Calculated properties

Crystal, System, Theory, Remark, Result
wurtzite Al0.83Sc0.17N with Y on 16.7% of the cation sites, "stress-free, one quasi-random Al32Sc8Y8N48 cell", r2SCAN+rVV10, -, average Z*_Born(Al) for directions perpendicular to c 2.62 e; average Born effective charge of Al along the c axis 2.71 e; average Z*_Born(Y) for directions perpendicular to c 3.19 e; average Born effective charge of Y along the c axis 3.34 e; average Z*_Born(Sc) for directions perpendicular to c 3.06 e; average Born effective charge of Sc along the c axis 3.30 e
tetragonal (P42/nmc) Hf0.5Zr0.5O2 with Al on 12.5% of the cation sites and compensating vacancies on 3.12% of the O sites, "clamped to the polar phase's (001) plane at 0% biaxial strain, in its own lowest orientation, one quasi-random Hf14Zr14Al4O62 cell", r2SCAN+rVV10, "the tetragonal cell is distorted, and is tetragonal only on average", "average dynamical charge of Al, Born (transverse) 3.17 e; average dynamical charge of Hf, Born (transverse) 5.15 e; average dynamical charge of Zr, Born (transverse) 5.23 e; average dynamical charge of O, Born (transverse) -2.55 e"